Calculated properties

Cu2 S1 Se1 Te1 Zr1 (C2/m) / r2SCAN shifted to the HSE06 gap / calculated onset–gap separation (E_onset − E_gap): 0.28 eV / direct-transition absorption onset at α = 10 × 10⁴ cm⁻¹: 1.73 eV / direct absorption coefficient at 589 nm: 15 per μm / η_max of an ideal 0.5 μm thick solar cell (direct transitions only): 13.8 %
O9 P3 Ru1 (P2_1/c) / r2SCAN shifted to the HSE06 gap / calculated onset–gap separation (E_onset − E_gap): 0.11 eV / direct-transition absorption onset at α = 10 × 10⁴ cm⁻¹: 4.76 eV / direct absorption coefficient at 589 nm: 0.00 per μm / η_max of an ideal 0.5 μm thick solar cell (direct transitions only): 6.4 %
Na1 O2 V1 (C2/m) / r2SCAN+U shifted to the HSE06 gap / calculated onset–gap separation (E_onset − E_gap): 0.56 eV / direct-transition absorption onset at α = 10 × 10⁴ cm⁻¹: 3.03 eV / direct absorption coefficient at 589 nm: 0.00 per μm / η_max of an ideal 0.5 μm thick solar cell (direct transitions only): 3.2 %
Ba3 Cl3 N1 (C2/m) / r2SCAN+rVV10 shifted to the HSE06 gap / calculated onset–gap separation (E_onset − E_gap): 0.36 eV / direct-transition absorption onset at α = 10 × 10⁴ cm⁻¹: 3.59 eV / direct absorption coefficient at 589 nm: 0.00 per μm / η_max of an ideal 0.5 μm thick solar cell (direct transitions only): 4.5 %
Ca5 P4 Sr1 (C2/m) / r2SCAN+rVV10 shifted to the HSE06 gap / calculated onset–gap separation (E_onset − E_gap): 0.64 eV / direct-transition absorption onset at α = 10 × 10⁴ cm⁻¹: 2.62 eV / direct absorption coefficient at 589 nm: 1.8 per μm / η_max of an ideal 0.5 μm thick solar cell (direct transitions only): 17.0 %
Mn2 O5 V1 (C2/c) / r2SCAN+U shifted to the HSE06 gap / calculated onset–gap separation (E_onset − E_gap): 0.13 eV / direct-transition absorption onset at α = 10 × 10⁴ cm⁻¹: 2.05 eV / η_max of an ideal 0.5 μm thick solar cell (direct transitions only): 21.1 %
Ca1 F6 Fe1 Tl2 (I4/mmm) / r2SCAN+U shifted to the HSE06 gap / calculated onset–gap separation (E_onset − E_gap): 2.68 eV / direct-transition absorption onset at α = 10 × 10⁴ cm⁻¹: 5.44 eV / direct absorption coefficient at 589 nm: 0.00 per μm / η_max of an ideal 0.5 μm thick solar cell (direct transitions only): 0.3 %
Ga1 In1 Se2 Te2 Zn1 (C2) / r2SCAN+rVV10 shifted to the HSE06 gap / calculated onset–gap separation (E_onset − E_gap): 0.26 eV / direct-transition absorption onset at α = 10 × 10⁴ cm⁻¹: 2.75 eV / direct absorption coefficient at 589 nm: 1.7 per μm / η_max of an ideal 0.5 μm thick solar cell (direct transitions only): 21.4 %